Simulation summary

Within harmonic transition-state theory on optB88-vdW//rev-vdW-DF2, the cleavage of BH* to B* + H* on Rh(111) with a preadsorbed F adlayer of areal density 13.9 nm⁻² (1.01 nm² cell) (remark: the same calculation in rev-vdW-DF2 missed its lab check on clean surfaces' barriers; an adsorbed state may be short-lived; only an estimate, as no saddle converged) is found to have a log10 of the forward rate constant in s⁻¹ (200 °C) of -8.4, a log10 of the forward rate constant in s⁻¹ (300 °C) of -4.6 and a log10 of the forward rate constant in s⁻¹ (400 °C) of -2.0.
Within harmonic transition-state theory on optB88-vdW//rev-vdW-DF2, the surface reaction RuOF₄(ads) + Si(CH₃)₃(ads) → RuOF₃(ads) + SiF(CH₃)₃(ads) on Ru(0001) (remark: the same calculation in rev-vdW-DF2 missed its lab check on barriers; no saddle, as the path falls straight to the products; further bonds break past the saddle) is found to have a log10 of the forward rate constant in s⁻¹ (200 °C, per site at unit coverages) of 11.1, a log10 of the forward rate constant in s⁻¹ (300 °C, per site at unit coverages) of 11.4, a log10 of the forward rate constant in s⁻¹ (400 °C, per site at unit coverages) of 11.7 and a log10 of the backward rate constant in s⁻¹ (300 °C, per site at unit coverages) of 1.7.
the reaction Si2H6* → 2 SiH3* on Mo(110) precovered with 10.7 Si per nm² (1.12 nm² cell) was studied in harmonic transition-state theory on rev-vdW-DF2 (remark: this method missed its lab check on clean surfaces' barriers), where its log10 of the forward rate constant in s⁻¹ (200 °C) equals 4.6, its log10 of the forward rate constant in s⁻¹ (300 °C) equals 5.8, its log10 of the forward rate constant in s⁻¹ (400 °C) equals 6.7, its log10 of the backward rate constant in s⁻¹ (300 °C, per site at unit coverages) equals -4.9 and its log10 of the reaction probability per collision from the gas (300 °C) equals -6.2.
the reaction Ti(N(CH3)2)4* → Ti(CH3NCH2)(N(CH3)2)3* + H* on Si-terminated C54-TiSi2(111) was studied in harmonic transition-state theory on rev-vdW-DF2 (remark: this method missed its lab check on barriers; the barrier may be too low, as DFT didn't follow the whole path), where its log10 of the forward rate constant in s⁻¹ (200 °C) equals 0.5, its log10 of the forward rate constant in s⁻¹ (300 °C) equals 2.5, its log10 of the forward rate constant in s⁻¹ (400 °C) equals 4.0, its log10 of the backward rate constant in s⁻¹ (300 °C, per site at unit coverages) equals 4.4 and its log10 of the reaction probability per collision from the gas (300 °C) equals -4.8.
Within harmonic transition-state theory on RPBE//rev-vdW-DF2, SiHF₂* → SiF₂* + H* on Ir(111) (remark: the saddle is mainly another motion than the bond's breaking) is found to have a log10 of the forward rate constant in s⁻¹ (200 °C) of 11.6, a log10 of the forward rate constant in s⁻¹ (300 °C) of 11.7, a log10 of the forward rate constant in s⁻¹ (400 °C) of 11.8 and a log10 of the backward rate constant in s⁻¹ (300 °C, per site at unit coverages) of 3.6.